With DFT-PBEsol, we obtain for interstitial H in 2H-MoS2 (P63/mmc) (2H polytype, at the measured lattice, charge +1, C3v symmetry) a d(H–S) at the defect of 1.390 Å.